Computed values

When MgIn2Te4 (I-4) is calculated with evGW0, the calculated E_gap is 2.47 eV. When C4N3Ti8 (C2/m, monoclinic) is calculated with r2SCAN meta-GGA, the CIELAB a* − b* is -3.6. When Cu3PSSe3 (Cm, monoclinic) is calculated with r2SCAN meta-GGA, the calculated E_gap is 0.43 eV. When perovskite calcium metaplumbate is calculated with PBE0, of the electrons alone, at long wavelengths, the double refraction is 0.028 and the refractive index is 2.183.